Q: What does r²SCAN+rVV10 give for the reaction [C4H9O3P]H* + HfCp2Me2 → [C4H9O3P]Hf(C5H5)2Me* + CH4 (HfCp2Me2 = bis(cyclopentadienyl)dimethylhafnium) at a full inhibitor layer of butylphosphonic acid (bound by BuPO3H2 + OH* → PC4H10O3* + H2O; 3.4 per nm²) on OH-terminated amorphous SiO2 (4.1 OH nm⁻²) (supercell area of 1.45 nm²) (remark: not checked against measurements; one patch of a glass that a learned potential made; the slab has a lower form)?
A: The transition-state energy referenced to the reactants at infinite separation is -0.14 eV, the transition-state energy relative to the adsorbed state is 0.70 eV, the reaction energy to the adsorbed products, relative to the separated reactants is -2.02 eV and the ΔE, separated reactants → separated products is -2.11 eV.